Simulation summary

Compound; Symmetry; Theory; Result; experiment
PtW; P2/m; PBEsol; "density ρ 20.69 g/cc; signed distance to the hull of all other phases (positive above) 122 meV per atom; density of states at the Fermi level 0.64 per eV per atom"; -
Cu₉Ca₂CsAs₅; P6̄m2; PBEsol; "density ρ 6.44 g/cc; signed distance to the hull of all other phases (positive above) 8 meV per atom; density of states at the Fermi level 0.15 per eV per atom"; -
SiO2; C2; r2SCAN+rVV10; "density ρ 1.91 g/cc; signed distance to the hull of all other phases (positive above) 34 meV per atom; E_coh 6.53 eV/atom"; "SiO2 (amorphous, fused quartz): density 2200 kg/m³ (298 K); SiO2 (phase not stated): cohesive energy 1864.9 kJ/mol (standard enthalpy of atomization)"
Sc4In2N3; P-3m1; r²SCAN; "density ρ 5.46 g/cc; signed distance to the hull of all other phases (positive above) 61 meV per atom; E_coh 5.47 eV/atom; density of states at the Fermi level 0.39 per eV per atom"; -